Formula & System & Theory & Remark & Shortest W-W internuclear distance in the cluster [Å] & d_min(O_surf) [Å] & Cluster net charge from Bader analysis [e] & net Hirshfeld spin moment of the cluster [μ_B] & E_adh (vs. isolated cluster at its as-adsorbed geometry, positive if bound) [eV] \\
\hline
adsorbed tungsten cluster of 2 atoms on clean monoclinic WO3(001) & minimum-energy piled-up or vertical arrangement & r²SCAN+rVV10 & may include a change of the surface itself; an atom lies within the surface & 2.26 & 1.92 & 2.60 & 0.0 & 8.19 \\